{"formula": "GeNiSiY6", "sg": "P-6", "xc": "LAK", "density of states within about 0.4 eV of the Fermi level [states/eV per atom]": 1.148}
{"formula": "ilmenite NiO3Ti", "sg": "R-3", "case": "(11-20) slab, 10.0 Å thin film", "xc": "DFT-HSE06", "remark": "not the ground state", "mean distance to the nearest neighbour [Å]": 1.878, "distance between the film's outermost nuclei [Å]": 9.442, "shortest distance between two atoms [Å]": 1.714}
{"formula": "Ni2Pu2Sn", "sg": "P4/mbm", "case": "Co_Ni defect, 12.5% Co substitution", "xc": "DFT-PBEsol", "remark": "not the ground state; doubtful", "density of states within about 0.4 eV of the Fermi level [states/eV per atom]": 2.628, "spin polarisation near the Fermi level [%]": 78.70, "largest spin moment on one atom [μB]": 4.606}
{"formula": "AgPSe", "sg": "Pnma", "case": "(100) slab, 12.3 Å thin film", "xc": "HISS+SOC", "ionization energy [eV]": 4.83}
{"formula": "Cl4Fr2Mn", "sg": "I4/mmm", "xc": "DSH", "calculated widest gap near the Fermi level [eV]": 7.168, "calculated gap between filled and empty levels [eV]": 7.168, "largest spin moment on one atom [μB]": 4.661}
{"formula": "GeO4Sr2", "sg": "P2_1/c", "case": "Sn_Ge defect, 1 out of 4", "xc": "r2SCAN+D3(BJ)", "remark": "doubtful: it includes the strain energy of another functional's geometry", "substitution energy [eV]": 1.55}
{"formula": "AlLuO6Y2", "sg": "R-3", "case": "neutral Va_O defect, 30-atom simulation cell, with respect to the elemental phases", "xc": "DFT-PBEsol", "defect formation energy [eV]": 6.56}
{"formula": "NpSb2", "sg": "Cmce", "xc": "DFT-PBEsol", "net moment [μB/atom]": 1.24}
{"formula": "GeS5Se5Sn4", "sg": "Cm", "case": "2D slab, 2-layer stack", "xc": "rVV10", "remark": "doubtful", "electron affinity [eV]": 6.07}
{"formula": "CrKS2", "sg": "P-3m1", "case": "(11-20) slab, 5.4 Å thin film", "xc": "DFT-r2SCAN", "surface energy [J/m2]": 0.79}
{"formula": "famatinite-type In0.25Ga0.75N", "case": "(100) slab, 9.3 Å thin film", "xc": "DFT-PBEsol", "ionization energy [eV]": 4.50}
{"formula": "Pb4Se4SnTe", "sg": "Cm", "case": "(010) slab, 8.7 Å thin film", "xc": "HSE12s", "electron affinity [eV]": 3.46}
{"formula": "Ag3Cu4", "sg": "I4/mmm", "xc": "DFT-HSE06", "remark": "doubtful: it includes the strain energy of another functional's geometry", "energy of formation [eV/atom]": 0.05}
{"formula": "AuPd14Zr", "sg": "P4/mmm", "case": "neutral Va_Pd defect (site 5 of 5), 32-atom simulation cell, with respect to the elemental phases", "xc": "PET-OMat-S (machine-learned potential)", "defect formation energy [eV]": 1.25}
{"formula": "Ga2HgS2Se2", "sg": "C2", "case": "neutral Li_i defect, 35-atom simulation cell, with respect to the elemental phases", "xc": "SOGGA", "remark": "doubtful: it includes the strain energy of another functional's geometry", "defect formation energy [eV]": -1.03}
{"formula": "TiIrCo4", "sg": "F-43m", "case": "Fe substituting for Co, 1 in 16", "xc": "DFT-r2SCAN", "remark": "doubtful", "substitution energy [eV]": -0.12}
{"formula": "AlBaCu2", "sg": "R-3m", "xc": "DFT-r2SCAN", "density of states within about 0.2 eV of the Fermi level [states/eV per atom]": 0.479, "mean Fermi velocity [10⁵ m/s]": 6.078}
{"formula": "O4TaTi", "sg": "P2/c", "case": "(010) slab, 16.9 Å thin film", "xc": "DFT-PBEsol", "net moment [μB/atom]": 0.17}
{"formula": "BiF6Mo", "sg": "R-3", "xc": "DFT-r2SCAN", "largest spin moment on one atom [μB]": 1.993}
{"formula": "In4Sb3Se", "sg": "I-42m", "case": "W substituting for Sb (site 2 of 2), 1 in 12", "xc": "DFT-r2SCAN", "density of states within about 0.4 eV of the Fermi level [states/eV per atom]": 0.282}
{"formula": "Br4CsO2PuRb", "sg": "Cm", "xc": "MACE-MPA-0 (machine-learned potential)", "volume [Å³/atom]": 36.7}
{"formula": "AgBaBiS3", "sg": "P2_1/m", "case": "neutral Ba_Bi defect, supercell of 24 atoms", "xc": "optB88-vdW", "remark": "doubtful", "net spin moment of the cell [μB]": 0.245, "largest spin moment on one atom [μB]": 0.031}
{"formula": "Pd2Sn", "sg": "Pnma", "case": "(010) slab, 8.7 Å thin film", "xc": "PET-OMat-S (machine-learned potential)", "surface energy [J/m2]": 1.03}
{"formula": "InPd2SiSr", "sg": "P4/nmm", "case": "(100) slab, 8.7 Å thin film", "xc": "optB88-vdW", "calculated band gap [eV]": 0.00}